FeIr2 (C2/m, No. 12)
functional: r²SCAN
remark: not the ground state
smallest interatomic separation: 2.643 Å

IrSnSe (P2_1/c, No. 14)
functional: r²SCAN
smallest interatomic separation: 2.462 Å

Pb4S3Se (P2_1/m, No. 11)
functional: HSE06
smallest interatomic separation: 2.958 Å

La4Pd2Ag5 (P2/m, No. 10)
functional: r²SCAN
smallest interatomic separation: 2.783 Å

YHf5N6 (C2/m, No. 12)
functional: r²SCAN
smallest interatomic separation: 2.223 Å

Ru2Rh3Pt4 (C2/m, No. 12)
functional: r²SCAN
smallest interatomic separation: 2.629 Å

Ti2GeO6 (C2/c)
functional: PBEsol
smallest interatomic separation: 1.748 Å

CsPbAs (R3m, No. 160)
functional: HSE06
smallest interatomic separation: 2.848 Å

KAs2 (C2/m)
functional: HSE06
smallest interatomic separation: 2.444 Å

KTlS (P2_1/m, No. 11)
functional: HSE06
smallest interatomic separation: 2.785 Å

NaSnF2Cl (P21/m)
functional: PBEsol
smallest interatomic separation: 2.089 Å

Y5CS5 (C2/m, No. 12)
functional: r²SCAN
smallest interatomic separation: 2.515 Å